Simulation summary

Compound & Case & Theory & Remark & Reaction energy before product desorption, relative to the separated reactants [eV] \\
\hline
bare copper(100) & reaction HfCp(NMe2)3 → C11H22HfN3* + H* (by C-H scission; HfCp(NMe2)3 = (cyclopentadienyl)tris(dimethylamido)hafnium), in-plane cell area 1.01 nm² & r2SCAN+rVV10 & not checked against measurements & -1.42 \\